Computed values

Cs2Sc2Co2O7 (C2/m) | r2SCAN | maximum site-projected spin moment: 2.870 Bohr magnetons
Ti3NbCo8 (R3m), -3% biaxial strain in the (11-20) plane | PBEsol | V/N: 11.5 Å³/atom
FeMn3 (Pm-3m) | PET-OMat-S (machine-learned potential) | V/N: 11.3 Å³/atom
LiInCo4Se8 (F-43m) | r2SCAN | minimum optical phonon frequency ω_min at the Γ point (imaginary modes negative): 95.62 cm⁻¹
Ga4AlPAs4 (R3m), biaxially strained by +2% in the (0001) plane | optB88-vdW | calculated E_g (direct): 0.507 eV
Li6CaCl8 (Fm-3m) | LDA | conduction-band effective mass: 1.23 mₑ
Ba2PbSn3O9 (P4/mmm) | SevenNet-0 (machine-learned potential) | V/N: 14.5 Å³/atom
β-Ge3N4 (P63/m) | PBE (remark: doubtful) | directionally averaged hole effective mass (harmonic mean): 6.972 mₑ
La2O2Se (lanthanum oxyselenide) (P-3m1), uniaxial [0001] strain of -1% | LDA | calculated E_g (direct): 2.477 eV
YScIn2N4 (Cmmm) | PBEsol | lattice parameter a: 6.577 Å | b-axis lattice constant: 9.343 Å | c lattice constant: 3.288 Å | crystal density: 6.895 g/cc | average distance from each atom to its closest neighbor: 2.301 Å
Pb2Si3C4Ge (P3m1), biaxially strained by +1.5% in the (0001) plane | r²SCAN+rVV10 | calculated E_gap: 0.00 eV
AgNO3 (silver(I) nitrate) (R-3c) | SevenNet-l3i5 (machine-learned potential) | E_f: -0.27 eV per atom [measured: AgNO3 (Pbca): formation enthalpy = -124.39 kJ/mol (298.15 K)]
V2NbTa2C5 (Cm) | PET-MAD-S 1.6 (machine-learned potential) | E_f: -0.65 eV per atom
Hg5S2Se2Te (Imm2) | PBE (remark: doubtful: it includes the strain energy of another functional's geometry) | E_f: -0.19 eV per atom
Sc4InN5 (C2/m) | HSE03 | calculated E_g (direct): 2.186 eV
MgCdS2 (R-3m) | PBE | conduction-band effective mass: 0.29 mₑ